First-principles data

NbMo2 (space group I4/mmm), (110) surface, 6.7 Å film by HISS -> calculated band gap E_g 0.00 eV
Cr2Hf (space group Fd-3m, No. 227), neutral V_{Hf}, Hf-rich environment, 24 atoms per supercell by HSE06 (remark: doubtful: it includes the strain energy of another functional's geometry) -> E_f 6.22 eV
hexagonal diamond Si (space group P63/mmc), F substituting for Si, 1 in 36 by PBEsol -> calculated energy of the lowest unoccupied state relative to the highest occupied state 0.000 eV
HfLaP2 (space group R-3m, No. 166), neutral V_{Hf}, supercell size: 28 atoms by PBEsol -> N(E) within ~0.4 eV of E_F 0.297 states/eV per atom